DFT results

crystal & space group & theory & mean electron effective mass [m_e] \\
\hline
MnSn$_3$Br$_6$Cl$_2$ & C2/m, #12 & r2SCAN+U+rVV10 & 0.52 \\